Compound  Space group  Functional  Remark  Result
La4CoPd3  Pmm2  r2SCAN  -  44 component of the elastic stiffness tensor in Voigt notation 28.2 GPa; 55 component of the elastic stiffness tensor in Voigt notation 15.9 GPa; 66 component of the elastic stiffness tensor in Voigt notation 24.0 GPa
RhPd2  I4/mmm  r2SCAN  metallic, and in good metals electrons carry most of the heat  Pugh ratio (K/G) 2.24; longitudinal sound velocity 5.18 km/s; speed of sound (transverse waves) 2.74 km/s; Debye-averaged speed of sound 3.06 km/s; Debye temperature 372 K; lower limit of lattice thermal conductivity 0.99 W/mK